| Compound | Space group | Functional | Total-energy difference E − E_I4/mcm [meV per atom] |
|---|---|---|---|
| monoclinic CoSi₂ | C2/m, monoclinic | RPA@r²SCAN | -2.75 |
| CdI2-type SiS₂ | - | RPA@r²SCAN | 73.24 |